Calculations on the Ta-Nb-W compound TaNbW2 in P2/m, #10 with PBEsol+DMFT yield a largest long-lived d-shell local moment in the paramagnetic state of 0.103 Bohr magnetons, an instantaneous d-shell moment (maximum over sites) of 1.707 Bohr magnetons and a mass enhancement m*/m of 1.024.

Calculations on WTaNbMo3 in Cmm2 with r2SCAN yield a room-temperature resistivity of 6.2 μΩ·cm.

Calculations on NaPdO6Br in P312, #149 with LDA (remark: doubtful) yield a hole effective mass (harmonic mean over directions) of 3.838 m_e.

With r2SCAN, we obtain for PbB2ZrS3O3 in P1, #1 a static dielectric constant of 17.3.

With r2SCAN, we obtain for Au8SF6 in R-3, #148 a V/N of 16.2 Å3/atom.

Calculations on InGa2P3 (indium gallium phosphide) in Cmc21, #36 (-1.2% (100) biaxial strain) with r2SCAN yield a static dielectric constant of 11.5.

Calculations on BeCd3S2Se2 in R3m, #160 (+1% biaxial (10-10) strain at constant perpendicular cell length) with r2SCAN (remark: without LO-TO splitting) yield a highest-frequency Γ mode without LO–TO splitting of 580 cm⁻¹.

Calculations on the Ta-W compound Ta4W in R-3m, #166 with HSE03 (remark: without LO-TO splitting) yield a highest-frequency Γ mode without LO–TO splitting of 174 cm⁻¹.